Calculated properties

Crystal & Theory & Remark & Mean Fermi velocity [10⁵ m/s] \\
\hline
beta-elemental gallium & PBE & doubtful & 13.74 \\